## Ge4SeS3 (P-1)
r2SCAN meta-GGA results
net magnetic moment μ: 0.0 μB per atom

## Pb3SnTe4 (R-3m)
r2SCAN+rVV10 results
ρ_calc: 7.73 g/cm³
energy relative to competing phases: 3 meV atom⁻¹
atomization energy per atom: 3.28 eV/atom

## enargite-type copper(I) tetrathiophosphate
r2SCAN meta-GGA results
incompressibility: 88 GPa

## tetragonal LaVO4 (I41/amd)
r2SCAN meta-GGA results
enthalpy of formation: -3.3 eV/atom

## CaY2Se4 (P2/m)
HSE06 hybrid DFT results
calculated band gap E_g: 2.0 eV

## Ti5Fe3 (Immm), double counting: fixed, bands: pbesol, kelvin: 600
PBEsol+DMFT at 600 K with a fixed double counting, paramagnetic results
paramagnetic DMFT band gap: 0.0 eV
DMFT mass enhancement: 1.24
linear specific-heat coefficient γ (DMFT, per f.u.): 16.9 mJ/(mol K²)
maximum persistent local magnetic moment along one axis in the paramagnetic state (DMFT): 0.18 Bohr magnetons
maximum root-mean-square z component of the instantaneous local moment in DMFT: 1.70 Bohr magnetons

## clinohedrite (CaZnSiO4·H2O), (010) surface plane
r2SCAN+rVV10 results
ionisation energy: 5.8 eV

## HgBiAs (001) (C2/m)
r2SCAN+rVV10 results
surface formation energy: 0.3 J/m^2